Simulation summary

When FeNF2 in C2/m is calculated with r2SCAN+U+rVV10, the net moment is 1.00 μB/atom. We ran r2SCAN+rVV10 on monoclinic Cu3(TeO3)2Br2 in C2/m and found that its net moment is 0.00 μB/atom. We ran r2SCAN+rVV10 on orthorhombic C6H8N2NiO4S in Cmcm and found that its net moment is 0.00 μB/atom. We ran r2SCAN+U on FePdPt2O6 in Cmmm and found that its net moment is 0.00 μB/atom.